Computed values

Formula & Space group & System & Functional & Result \\
\hline
CdGa$_2$GeO$_6$ & C2/c, #15 & (0 0 1) surface, 5.2 Å film & PBEsol & calculated smallest direct gap 1.856 eV \\
In5GaP4Sb2 & C222 & neutral In vacancy (site 3 of 3), 24-atom cell & HSE06 & calculated widest gap near the Fermi level 0.539 eV; calculated gap between filled and empty levels 0.000 eV \\